First-principles data

compound & space group & case & theory & remark & result \\
\hline
tetragonal AlInP2 & P-4m2 & silicon-on-phosphorus substitution, at the chemical-potential limit giving the lowest formation energy, Δμ(Si) = 0 eV, Δμ(P) = -0.76 eV (elemental references) & r2SCAN with HSE06 band edges & not checked against measurements & defect formation energy at the valence band maximum (q = 0) 1.64 eV; defect formation energy at the valence band maximum (q = -1) 2.35 eV; formation energy ΔEf with the Fermi level at the center of the bandgap 1.21 eV \\
amorphous In-Ga oxide (In:Ga = 1:2) & - & In atom (bonded to 6 O at 2.08 to 2.39 Å), defect-free, quenched sample 6 & r2SCAN with semicore states & such values missed their lab check, which had only other elements; a learned potential made the glass & quadrupole coupling constant C_Q of ¹¹⁵In 243 MHz \\